| Formula | Symmetry | System | Functional | Remark | Result |
|---|---|---|---|---|---|
| MnZn | P4/mmm | on the lattice of MnAl | HSE06 | - | near-Fermi-level density of states (DOS, window half-width ≈ 0.2 eV) 0.338 states/eV per atom; spin polarization P close to the Fermi level -28.78 %; C11 142.1 GPa; C12 4.07 GPa; C13 82.77 GPa; C33 91.25 GPa |
| CdAgSeF | P4/nmm, no. 129 | - | PBEsol | - | near-Fermi-level density of states (DOS, window half-width ≈ 0.2 eV) 0.126 states/eV per atom |
| UAuC2 | P4/nmm | - | r2SCAN | - | near-Fermi-level density of states (DOS, window half-width ≈ 0.2 eV) 0.953 states/eV per atom; spin polarization P close to the Fermi level 63.59 %; largest local spin magnetic moment μ_spin 1.768 μB |
| Pt4LaSi | Cmmm, no. 65 | - | r2SCAN | - | near-Fermi-level density of states (DOS, window half-width ≈ 0.2 eV) 0.416 states/eV per atom |
| ThBi | R-3m | -2% uniaxial strain along [0001] | PBEsol | - | near-Fermi-level density of states (DOS, window half-width ≈ 0.2 eV) 1.162 states/eV per atom; average Fermi velocity 4.971 10⁵ m/s; σ (uniaxial, tension positive) -1.306 GPa |
| Cu2GeTe3 | Imm2, no. 44 | -0.5% uniaxial strain along [001] | PBEsol | - | near-Fermi-level density of states (DOS, window half-width ≈ 0.2 eV) 0.177 states/eV per atom; strain energy per atom 0.092 meV per atom; σ (uniaxial, tension positive) -0.186 GPa |
| Nb6Cr2Sn | Imm2 | -3% biaxial strain in the (001) plane | MS2 | - | near-Fermi-level density of states (DOS, window half-width ≈ 0.2 eV) 0.998 states/eV per atom |
| NiAu5P | P4/mmm, no. 123 | - | LDA | - | near-Fermi-level density of states (DOS, window half-width ≈ 0.2 eV) 0.575 states/eV per atom |
| AgTa | P4/nmm, no. 129 | on the lattice of TaPd | HSE06 | - | near-Fermi-level density of states (DOS, window half-width ≈ 0.2 eV) 0.689 states/eV per atom; average Fermi velocity 4.819 10⁵ m/s |
| Mn3Fe3Pt2Ni2 | P4mm | at 3 GPa | GAM | - | near-Fermi-level density of states (DOS, window half-width ≈ 0.2 eV) 0.664 states/eV per atom; spin polarization P close to the Fermi level -36.33 %; largest local spin magnetic moment μ_spin 3.774 μB |
| Fe4MnV5 | P4/mmm, no. 123 | +3% biaxial strain in the (001) plane | MGGAC | doubtful | near-Fermi-level density of states (DOS, window half-width ≈ 0.2 eV) 0.873 states/eV per atom; spin polarization P close to the Fermi level 30.49 %; largest local spin magnetic moment μ_spin 2.176 μB |
| GaB3NP3 | Pm, no. 6 | - | BEEF-vdW | - | near-Fermi-level density of states (DOS, window half-width ≈ 0.2 eV) 0.072 states/eV per atom |